Simulation summary

LaCl2(AsH3) + Cl⁺ dissociation channel of isolated LaCl3(AsH3)⁺
functional: ωB97M-V//ωB97X-D3(BJ)
remark: not checked against measurements
dissociation energy at 0 K: 9.36 eV

Si(001)-(2×1):H surface, apart from the reacting sites, reaction SiH2Cl2(g) → SiH2Cl* + Cl* (dissociative adsorption; SiH2Cl goes to the Sn atom and Cl to the Si atom) at the two atoms of one dimer (bare Si and bare Sn), periodic surface cell, 2.36 nm²
functional: RPBE//r²SCAN+rVV10
remark: not checked against measurements
ΔE_ads before reaction (negative if bound): 0.11 eV
product energy referenced to the separated reactants: -1.06 eV

HfO2/nitrided SiO2 on Si(001), model's 2 Si atoms bonded to three Si and one H in the Si in a stack
functional: PBEsol on HSE06 geometries
remark: atoms' shifts narrowly missed their lab check; one small model of the interface; the frozen core made Si's shifts 12% too large in test molecules
mean initial-state Si 2p BE shift vs. the mean line inside the Si: -0.30 eV
minimum Si 2p binding energy shift without final-state screening, measured from the average line inside the silicon: -0.52 eV
maximum initial-state Si 2p CLS with respect to the Si-interior average: -0.07 eV

monoclinic HfO2 in P21/c, interstitial N, charge 0, spin 1/2, about C1 symmetry, nucleus: O with 3 Hf at 2.04 to 2.11 Å, 3.18 Å from the atom with the most spin
functional: HSE06
smallest-magnitude principal value of the ¹⁷O hyperfine tensor: -0.97 MHz
¹⁷O HFC principal value A_ii (second largest in magnitude): -1.37 MHz
principal component of A(¹⁷O) with the largest absolute value: -3.98 MHz
core correction A_1c to the ¹⁷O Fermi-contact hyperfine coupling: 0.55 MHz

MeNH2 adsorbed on bare α-Al2O3(0001), adsorbed without dissociation, 0.73/nm²
functional: RPA+rSE@PBEsol//r²SCAN+rVV10
adsorption energy E_ads (negative = exothermic): -2.00 eV

PtSi in Pnma, no. 62, W substituting for Si (W_Si)
functional: LAK + defect scattering theory
remark: not checked against measurements; the crystal distorts easily, so it may depend on the cell
Tr(Δρ_0)/(3c) (c → 0): 53.0 μΩ cm per at.%

polar orthorhombic (Pca21) ZrO2 with Co on 6.25% of the cation sites and compensating vacancies on 3.12% of the O sites, stress-free, one quasi-random Zr30Co2O62 cell
functional: HSE06
remark: not checked against measurements
a-axis lattice constant: 5.254 angstrom
unit-cell edge b: 5.054 angstrom
c: 5.103 angstrom

NiPd2Te2 in Ibam, no. 72, r2SCAN-relaxed structure, c < a < b
functional: LAK + Boltzmann transport with a constant relaxation time
remark: the same calculation in r2SCAN missed its lab check on Hall coefficients for a constant mean free path; the mean Hall coefficient's sign depends on the scattering that is assumed
ordinary R_H at 295 K (H ∥ a, low-field limit, negative if electron-like): 7.09 ×10⁻¹⁰ m³/C
ordinary low-field Hall coefficient R_H for B ∥ b at 295 K (negative for electrons): -2.09 ×10⁻¹⁰ m³/C
normal Hall coefficient at 295 K in a weak magnetic field parallel to c (negative for n-type conduction): 1.23 ×10⁻¹⁰ m³/C
orientationally averaged weak-field ordinary Hall coefficient at 295 K: 2.08 ×10⁻¹⁰ m³/C